[Ru(C2H4NO2)2(H2O)2]+ (solvent: water), octahedral, doublet, ligand bound by 2 amine N and 2 carboxyl O; ligand, in any protonation state: glycinate | B3LYP-D4/C-PCM with 12 explicit outer waters | mean length of the Ru–O bonds to the ligand's carboxyl donors: 2.013 angstrom | mean Ru–N_amine distance: 2.120 angstrom | d_avg(Ru–OH₂): 2.063 angstrom | nHB donated to outer-shell waters: 6 | number of HOH···solute hydrogen bonds from the outer waters: 4